* Ca3B2N4 (C2/m, No. 12): r2SCAN + spin-orbit coupling valence spin splitting 0.00 meV, valence spin splitting coefficient α 0.00 eV Å, conduction spin splitting 0.00 meV, conduction spin splitting coefficient α 0.00 eV Å
* barium indium molybdenum oxide Ba3In2MoO9 (Immm, No. 71): r2SCAN + spin-orbit coupling valence spin splitting 0.00 meV, valence spin splitting coefficient α 0.00 eV Å, conduction spin splitting 0.00 meV, conduction spin splitting coefficient α 0.00 eV Å
* LaPO4 (lanthanum(III) phosphate) (Cmcm, No. 63): r2SCAN + spin-orbit coupling valence spin splitting 0.00 meV, valence spin splitting coefficient α 0.00 eV Å, conduction spin splitting 0.00 meV, conduction spin splitting coefficient α 0.00 eV Å
* Sc2TeS2 (Immm, No. 71): r2SCAN + spin-orbit coupling valence spin splitting 0.00 meV, valence spin splitting coefficient α 0.00 eV Å, conduction spin splitting 0.00 meV, conduction spin splitting coefficient α 0.00 eV Å
* tantalum nickel selenide Ta2Ni3Se8 (Pbam, No. 55): r2SCAN + spin-orbit coupling valence spin splitting 0.00 meV, valence spin splitting coefficient α 0.00 eV Å, conduction spin splitting 0.00 meV, conduction spin splitting coefficient α 0.00 eV Å
* TeSO4 (Ima2, No. 46): r2SCAN + spin-orbit coupling valence spin splitting 10 meV, conduction spin splitting 160 meV
* cesium gallium antimonide CsGaSb2 (C2/c, No. 15): r2SCAN + spin-orbit coupling valence spin splitting 0.00 meV, valence spin splitting coefficient α 0.00 eV Å, conduction spin splitting 0.00 meV, conduction spin splitting coefficient α 0.00 eV Å
* lithium formate monohydrate (CH3LiO3): r2SCAN + spin-orbit coupling valence spin splitting 9 meV, valence spin splitting coefficient α 0.10 eV Å, conduction spin splitting 0.00 meV
* Sr2GaSbSe5 (Cmc21, No. 36): r2SCAN + spin-orbit coupling valence spin splitting 14 meV, conduction spin splitting 0.00 meV, conduction spin splitting coefficient α 0.19 eV Å
* TlZnAlF6 (Imma): r2SCAN + spin-orbit coupling valence spin splitting 0.00 meV, valence spin splitting coefficient α 0.00 eV Å, conduction spin splitting 0.00 meV, conduction spin splitting coefficient α 0.00 eV Å
* Cs2La2Ti3O10 (Fmm2): r2SCAN + spin-orbit coupling valence spin splitting 0.00 meV, conduction spin splitting 0.00 meV
* GaSnO(BO3) (Pnma): r2SCAN + spin-orbit coupling valence spin splitting 0.00 meV, valence spin splitting coefficient α 0.00 eV Å, conduction spin splitting 0.00 meV, conduction spin splitting coefficient α 0.00 eV Å